Calculated properties

When the reaction Ti(N(CH3)2)2Cl2* + SiH3* → Ti(N(CH3)2)2Cl* + SiH3Cl* on Si-terminated C49-TiSi2(021) (axes a < c < b) is calculated with harmonic transition-state theory on RPBE//rev-vdW-DF2, the common logarithm of the rate constant of the forward reaction in s⁻¹ per site, at 200 °C and unit coverages is 0.8, the common logarithm of the rate constant of the forward reaction in s⁻¹ per site, at 300 °C and unit coverages is 2.9, the common logarithm of the rate constant of the forward reaction in s⁻¹ per site, at 400 °C and unit coverages is 4.3 and the lg(k_rev/s⁻¹) at 300 °C, site-normalised, unit coverages is 8.2.

When Ba on B's site in zinc-blende BP in F-43m (with the pure elements as reservoirs) is calculated with HSE06 (remark: not checked against measurements), the formation energy for EF in the middle of the band gap is 9.22 eV, the lowest-formation-energy charge state at midgap is 0.00 e, the formation energy in the 0 charge state with the Fermi level at the valence band maximum is 9.22 eV and the formation energy in the -1 charge state with the Fermi level at the valence band maximum is 10.36 eV.

When a P atom (in ClP; bonded to Cl, and to 2 O of the surface) of the adsorbed product of the step O-H* + O-PCl2* → (O)2PCl* + HCl (earlier: PCl3 binds at O-H and loses Cl as HCl) on amorphous SiO2 with 4.1 OH groups/nm² (surface coverage 0.69 nm⁻²) is calculated with r2SCAN ΔSCF on r2SCAN+rVV10 geometries (remark: its lab check passed, but had no case like this; one small patch, and a learned potential made the glass; the surface is metastable, as it has a lower form; the product may have lower forms), the P 2p3/2 BE (vs. E_vac of the adsorbate-free surface, one-point calibration to experiment) is 139.30 eV.

When the reaction cyclo[C(CH2)CCHCHCH]* → cyclo[CCCHCHCH]* + CH2* on Si-terminated ZrSi2(021) (axes c < a < b) is calculated with RPBE//rev-vdW-DF2 (remark: not checked against measurements), the reaction energy at infinite separation of the adsorbed species is 0.10 eV.

We ran r2SCAN on a regular Si-O bond near the interface of SiO2 on relaxed Si0.25Ge0.75(001) (2.1 Å into the amorphous SiO2 from interface 1, total charge 0, reaction: among the atoms of Si-O + H2, a step that breaks Si-O and H-H and forms Si-H and O-H) (remark: one path at one site in one model; not checked against measurements) and found that its energy of the reaction-path starting point relative to the neutral site and H2 at infinite separation is -0.01 eV and its FS energy referenced to the separated reactants, neutral site and gas-phase H2 is 1.90 eV.

When a niobium-for-zirconium substitution (Nb_Zr) in monoclinic ZrO2 in P21/c (charge -1, spin 1, about C1 symmetry, nucleus: Zr with 7 O at 2.05 to 2.29 Å, 3.43 Å from the atom with the most spin) is calculated with DD-PBE0 on HSE06 geometries, the Voronoi spin population of the atom is 0.013 electrons.

We ran collision-limit rate theory on PW6B95-D3(BJ)//ωB97X-D3(BJ) on the gas-phase ligand exchange TaHCl4 + AlH3 → TaH2Cl3 + AlH2Cl (remark: not checked against measurements; no saddle was found, and the real rate may be far lower; one step's saddle wasn't found in DFT; the pair may be trapped as a complex) and found that its log10 of the upper-bound bimolecular rate constant in cm³/(molecule·s) at 100 °C (high-pressure limit) is -9.4, its log10 of the upper-bound bimolecular rate constant in cm³/(molecule·s) at 200 °C (high-pressure limit) is -9.3, its log10 of the upper-bound bimolecular rate constant in cm³/(molecule·s) at 300 °C (high-pressure limit) is -9.3 and its log10 of the upper-bound bimolecular rate constant in cm³/(molecule·s) at 400 °C (high-pressure limit) is -9.3.

We ran G0W0@ωB97X-D3(BJ)//ωB97X-D3(BJ) on gaseous AlH3(C2H4) (name: (ethylene)trihydridoaluminium) (remark: not checked against measurements) and found that its ionization energy of occupied level 8, counted from the highest, degenerate levels grouped is 25.9 eV.

We ran LAK on r2SCAN geometries on an O atom (bonded to 1 Ga and 3 Zn; 2.58 Å from the defect) at interstitial H (charge -1; as H on metal; nearest metals Zn at 1.7 Å, Zn at 1.7 Å, Ga at 2.6 Å, Ga at 3.0 Å and Zn at 3.6 Å) in amorphous In-Ga-Zn oxide (In:Ga:Zn = 1:3:2) (remark: such values missed their lab check; a learned potential made the glass; usually not the lowest form at this charge) and found that its ¹⁷O quadrupole coupling constant (C_Q) is 2.46 MHz.

When the yttrium-yttrium pair (Y_Zr–Y_Hf) in ordered Hf0.5Zr0.5O2 in Pc (polar orthorhombic phase, Hf and Zr in alternate (001) planes, charge -1, spin 1/2, about C1 symmetry, nucleus: Hf with 7 O at 2.06 to 2.22 Å, 2.12 Å from the atom with the most spin) is calculated with HSE06 (remark: this charge is never the stable one), the Voronoi spin population of the atom is -0.011 electrons, the s-orbital spin population in the atom's PAW sphere is -0.001 electrons, the local p-channel spin population (PAW-sphere projection) is -0.001 electrons and the d-orbital spin population in the atom's PAW sphere is -0.011 electrons.

When a chromium-for-lanthanum substitution (Cr_La) in A-La2O3 (N↑ − N↓ equivalent to 2 μB at q = +1 and 3 μB at q = 0) is calculated with r2SCAN (remark: the host also self-traps holes; such energies were too low in their lab check), the vertical emission energy for radiative capture of a hole by the defect in charge state 0 is 1.04 eV and the E_opt (vertical), hole photoionization to the valence band from charge +1 is 3.83 eV.

When an ordered alloy with Al on 1 of 8 Ti sites in TiN in Fm-3m (neutral Ti7AlN8 cell of symmetry Fm-3m, in tension along [100], other stresses relaxed) is calculated with RPBE (remark: not checked against measurements; earlier instabilities weren't tested; the pure host has one before its peak), the ideal tensile strength (first maximum of the true stress) is 27.6 GPa, the critical engineering strain εc at peak tensile stress is 15 % and the solute-induced relative change in the host's ideal strength in tension is -2.7 %.

We ran HSE06 on oxygen vacancy near the Al2O3/Si(001) interface (d = 0.5 Å into a-Al2O3 from the lower Si(001) interface (interface 2), site bonded to 1×Al + 1×Si) (remark: one site in one model; includes a wider rearrangement of the stack; not converged with the cell's size; a lower structure may be missing; this method missed its lab check) and found that its U_eff = E(q+1) + E(q−1) − 2E(q) at q = +1 is -1.57 eV.

When a Cl atom (bonded to 3 Ta of the surface; one of 2 alike) of reacted HfCl4 (split into Cl2Hf (on Ta) and 2 × Cl (on Ta)) on bare θ-TaN(0001), ending in Ta (surface coverage 1.12 nm⁻²) is calculated with RPBE ΔSCF on r2SCAN+rVV10 geometries (remark: its lab check passed, but had no case like this; the surface is metastable, as it has a lower form; other products may be lower), the BE(Cl 2p3/2) relative to the Fermi edge with single-line experimental calibration is 200.30 eV.

We ran rev-vdW-DF2//r2SCAN+rVV10 on the etch step (*Ge)2(*GeI)GeI → the surface without it + GeI2(g) (GeI2 leaving, with its neighbour's I; once the site has reacted with 1 I2) on clean Ge(100) surface in the p(2×2) buckled-dimer reconstruction (1.28 nm² supercell) (remark: r2SCAN+rVV10 missed its lab check on barriers; for the first to leave a perfect terrace; its electronic state is in doubt; the products lie above the transition state; the saddle covers only part of the step) and found that its max_(i<j) (Ej − Ei) along the reaction path, including desorption is 3.34 eV.

When one impact of a neutral 25 eV N atom on p(2×2)-reconstructed clean Si(100) with buckled dimers (at normal incidence, lateral offsets 1.79 Å from Si at the top and 0.84 Å from Si 1.4 Å down from the top, surface at 0 K) is calculated with r2SCAN (remark: not checked against measurements; not converged with the k-mesh; one trajectory, not a mean), the net reaction energy of the N impact, relaxed slab with N and all ejecta at rest, against the untouched slab and free projectile is 1.50 eV.